First-principles data

At the HSE06 level, Y on W's site beside a vacancy of S in free-standing monolayer 2H-WS2 (remark: such values missed their lab check) shows a transition level above valence band (0/-1) of 1.04 eV, a transition level below conduction band (0/-1) of 1.32 eV, a transition level relative to the vacuum level (0/-1) of -5.07 eV, a transition level above valence band (-1/-2) of 2.11 eV, a transition level below conduction band (-1/-2) of 0.25 eV and a transition level relative to the vacuum level (-1/-2) of -4.01 eV.